DFT results

A sheet of HfS2 was studied in HSE06@PBE, where its electron affinity equals 4.74 eV.
orthorhombic Au1 Co1 Sn8 [C222, No. 21] (-1% strain applied along the [100] axis) was studied in DFT (PBEsol), where its lattice constant a equals 6.344 Å, its lattice constant b equals 11.35 Å, its lattice constant c equals 6.407 Å, its density equals 8.678 g/cm³, its mean distance to the nearest neighbour equals 2.682 Å and its shortest distance from Sn to its first shell of neighbours equals 2.653 Å.
orthorhombic As1 Fe2 La1 N1 [Cmcm, No. 63] (+1% biaxial strain parallel to (100)) was studied in DFT-LDA, where its density of states within about 0.2 eV of the Fermi level equals 0.595 states/eV per atom.
Within DFT (r2SCAN), tetragonal Al1 O12 Pb4 Ru1 Ta2 [I4/mmm, No. 139] is found to have a magnetic moment of 0.05 μB per atom.
Within rVV10, GeSb2SeTe3 [R3m] (-1.5% biaxial strain in the (0001) plane, other dimensions held) is found to have an energy relative to the unstrained cell of 4.433 meV/atom and a mean in-plane stress, positive in tension of -1.560 GPa.
rhombohedral Cd1 Ga2 O6 Zn2 [R3m, No. 160] was studied in DFT (r2SCAN), where its calculated smallest direct gap equals 0.747 eV.
Within PET-OMat-S (machine-learned potential), rhombohedral C7 Ta6 Zr1 [R-3m, No. 166] (+1.5% biaxial strain parallel to (0001), zero out-of-plane strain) is found to have an energy relative to the unstrained cell of 10.55 meV/atom and a mean in-plane stress, positive in tension of 9.583 GPa.
orthorhombic Ge3 Ni1 Pd5 [Amm2, No. 38] (-0.8% biaxial strain parallel to (001)) was studied in DFT (r2SCAN), where its density of states within about 0.2 eV of the Fermi level equals 0.228 states/eV per atom, its energy relative to the unstrained cell equals 1.117 meV/atom and its mean in-plane stress, positive in tension equals -1.391 GPa.
trigonal I1 Mn1 Ni1 P1 [P3m1, No. 156] was studied in DFT (PBE), where its density of states within about 0.2 eV of the Fermi level equals 0.526 states/eV per atom, its mean Fermi velocity equals 2.989 10⁵ m/s, its spin polarisation near the Fermi level equals 59.65 % and its largest spin moment on one atom equals 3.410 μB.
Within WC, trigonal Ge1 Ni1 Pd1 [P3m1, No. 156] is found to have a calculated band gap of 0.00 eV.
hexagonal Ge4 Na2 Ni3 Pd3 [P6/mmm, No. 191] (+1% strain applied along the [0001] axis) was studied in BLYP, where its density of states within about 0.4 eV of the Fermi level equals 0.393 states/eV per atom.
Within PET-OMat-S (machine-learned potential), delafossite LuAgO₂ (+0.5% strain applied along the [11-20] axis) is found to have an energy relative to the unstrained cell of 0.181 meV/atom and a uniaxial stress, positive in tension of 0.763 GPa.
Within DFT (PBE), orthorhombic Mo5 Ni1 [Cmmm, No. 65] (under 7.5 GPa) is found to have a density of states within about 0.2 eV of the Fermi level of 1.023 states/eV per atom.
Mg [Fm-3m] was studied in DFT (r2SCAN), where its bulk modulus equals 40 GPa. Experimentally, Mg (hcp, P63/mmc) has a bulk modulus of 35 GPa (298 K).
tetragonal As1 Pd2 Sb1 Sr1 [I4mm, No. 107] was studied in DFT (PBEsol), where its calculated band gap equals 0.00 eV.
tetragonal Ba2 O6 Sn1 Ti1 [P4/mmm, No. 123] (under 4 GPa) was studied in MS2, where its hole mass (harmonic mean over directions) equals 1.430 m_e.
Within DFT (PBE), tetragonal Fe1 Li2 Te2 [P-4m2, No. 115] (-0.5% biaxial strain parallel to (001)) (remark: not the ground state) is found to have a lattice constant a of 4.388 Å, a lattice constant c of 6.690 Å, a density of 4.190 g/cm³, a mean distance to the nearest neighbour of 2.726 Å, a shortest distance from Li to its first shell of neighbours of 2.703 Å and a longest distance from Li to its first shell of neighbours of 2.816 Å.
A15 V₃Ga was studied in DFT-LDA, where its density of states within about 0.2 eV of the Fermi level equals 1.811 states/eV per atom.
trigonal Ga1 In2 P3 [P3m1, No. 156] (+1.2% shear deformation between [1-100] and [11-20]) was studied in DFT (PBEsol), where its mean distance to the nearest neighbour equals 2.444 Å, its shortest distance from Ga to its first shell of neighbours equals 2.350 Å and its longest distance from Ga to its first shell of neighbours equals 2.451 Å.
rhombohedral Co2 Ni2 Ru1 Si10 [R-3m, No. 166] was studied in DFT (PBEsol), where its lattice constant a equals 3.773 Å, its lattice constant c equals 47.78 Å, its density equals 5.221 g/cm³, its mean distance to the nearest neighbour equals 2.293 Å, its shortest distance from Co to its first shell of neighbours equals 2.244 Å and its longest distance from Co to its first shell of neighbours equals 2.335 Å.
Within DFT (r2SCAN), LiBGeO4 [I-4] (remark: doubtful) is found to have a hole mass (harmonic mean over directions) of 4.090 m_e.
hexagonal Hf1 N3 Zr2 [P-6m2, No. 187] was studied in PET-OMAD-S (machine-learned potential), where its formation energy equals -1.93 eV per atom.
trigonal Au2 Cu1 Sn3 [P-3m1, No. 164] (+1.5% strain applied along the [0001] axis) was studied in DFT (PBE), where its density of states within about 0.4 eV of the Fermi level equals 0.346 states/eV per atom.
Within MACE-MPA-0+D3(BJ) (machine-learned potential), rhombohedral ordered NaTa₀.₅Nb₀.₅O₃ [R3, No. 146] is found to have a shear modulus (Hill average) of 42.71 GPa, a Young's modulus (Hill average) of 109.2 GPa, an elastic constant C11 of 196.5 GPa, an elastic constant C12 of 87.88 GPa, an elastic constant C13 of 30.99 GPa and an elastic constant C33 of 106.3 GPa.